SG4 gives Sc2InGaO6 (P-3m1) a mh* (harmonic average over directions) of 0.683 m₀, a GH of 43.35 GPa, an E_VRH of 119.7 GPa, a C11 of 248.1 GPa and a C12 of 208.7 GPa.

DFT (r2SCAN) gives MgCuZn3O5 (Imm2) an average volume per atom of 11.7 Å³ per atom.

PBEsol+D3(BJ) predicts that K4Ba4As3P (No. 215) has a birefringence n∥ − n⊥ relative to the optic axis of 0.000.

DFT (r2SCAN) gives Y6Ge3Se2S (C2/m) (+0.75% biaxial strain in the (001) plane) an average volume per atom of 24.9 Å³ per atom.

HSE06+BSE predicts that RbAlSiO4 (I-4) (on the lattice of KAlSiO4) has an Eb^exc of the direct-exciton ground state of 0.958 eV and a refractive index at 589 nm including excitonic effects of 1.616. In the lab, unstrained RbAlSiO4 (isometric) shows a refractive index of 1.531 (at 589 nm).

PET-OMat-S (machine-learned potential) gives Co2RhAl (No. 123) (remark: doubtful: the cell is unstable against strain in DFT) a C11 of 168.2 GPa, a C12 of 219.6 GPa, a C13 of 120.5 GPa, a C33 of 208.5 GPa and a C44 of 83.26 GPa.

r2SCAN+D4 predicts that CaHOF (No. 160) ((0001) biaxial strain, ε∥ = +1.6%, ε⊥ = 0) has a frequency of the lowest Γ-point optical mode (negative values denote imaginary frequencies) of 235.3 cm-1, a mean high-frequency relative permittivity of 2.159, an isotropically averaged refractive index n(λ → ∞) of 1.469 and a birefringence n∥ − n⊥ relative to the optic axis of -0.058.

OFR2 gives TiRhAl2 (No. 99) an electronic DOS in a window of about ±0.2 eV centered on the Fermi energy of 0.769 states/eV per atom and a mean Fermi velocity ⟨vF⟩ of 2.331 10⁵ m/s.

PET-OMat-S (machine-learned potential) gives Ti3TaN2 (No. 44) an average volume per atom of 13.0 Å³ per atom.

r2SCAN+D3(BJ) predicts that ordered In0.75Ga0.25Te (No. 160) (remark: without LO-TO splitting) has a top zone-centre optical mode of 243 cm-1.

SCAN gives AlBiS2 (No. 13) an electronic DOS in a window of about ±0.2 eV centered on the Fermi energy of 0.108 states/eV per atom.

MS-B86bl predicts that PrNiC2 (Amm2) has a magnetic moment per atom of 0.63 μB per atom.

PBEsol+D3(BJ) predicts that CdZnSeTe (No. 24) (under 8 GPa pressure) has a computed Eg^dir of 0.838 eV.

vdW-DF-cx gives Pb4SSe2Te (No. 10) (-1.6% isotropic strain within the (001) plane) a computed electronic band gap of 0.00 eV.

DFT (PBEsol) predicts that VMoAs2 (No. 164) has a bulk modulus B of 181 GPa.

vdW-DF3-opt1 predicts that Zr3Pt4As4 (I-42m) (remark: doubtful: it includes the strain energy of another functional's geometry) has an enthalpy of formation of -0.79 eV atom⁻¹.

DFT (r2SCAN) gives TiIrCu (No. 63) an average volume per atom of 14.0 Å³ per atom.

DFT (r2SCAN) gives CuNbO3 (No. 12) ((001) biaxial strain, ε∥ = +2.4%, ε⊥ = 0) a frequency of the lowest Γ-point optical mode (negative values denote imaginary frequencies) of 37.91 cm-1.

r2SCAN+D3(BJ) predicts that ordered Al0.75Ga0.25O (No. 1) (uniaxial strain ∥ [001]: -2.4%) has a computed electronic band gap of 2.86 eV.

DFT (r2SCAN) gives NbRu3B (No. 221) an enthalpy of formation of -0.30 eV atom⁻¹.

r2SCAN+D3(BJ) gives LuTiNO2 (No. 24) an electron band mass of 0.76 m₀.

PET-MAD-S 1.6 (machine-learned potential) predicts that BaZn2GaGe (I-4m2) has an enthalpy of formation of -0.39 eV atom⁻¹.

hybrid DFT (HSE06) gives Sc3Sb2 (No. 166) (in the unit cell of Sc3Bi2) a computed electronic band gap of 0.00 eV.

PET-MAD-S 1.6 (machine-learned potential) gives CsInF2Cl2 (No. 123) an average volume per atom of 25.3 Å³ per atom.